Simulation summary

compound  space group  system  theory  remark  average distance from W to its 16 nearest neighbors [Å]
MoWCo₈Pt₂  Pmn2₁, #31  2/2 SL  DFT-r2SCAN  doubtful  2.781